DFT-LDA gives a neutral Cu interstitial in Cu2Al3 in P-3m1 (45-atom cell, Al-rich) (remark: doubtful: it includes the strain energy of another functional's geometry) an energy of formation of 0.38 eV.